DFT results

silicon vacancy near the interface of silicon pseudomorphic to Si0.75Ge0.25(001), 7.4 Å into the Si from interface 1, at a site bonded to 4 Si / HSE06 hybrid DFT (remark: one site in one model; this method missed its lab check; includes rebonding) / Franck–Condon (vertical) charge transition level, -1 → -2, above the Si0.75Ge0.25 valence band edge 1.04 eV / E_relax after vertical transition (-1 → -2) 0.27 eV / Franck–Condon (vertical) charge transition level, -2 → -1, above the Si0.75Ge0.25 valence band edge 0.50 eV / E_relax after vertical transition (-2 → -1) 0.27 eV / ΔQ = (Σ mi ΔR_i²)^½ between charge states -1 and -2 6.2 amu^½ Å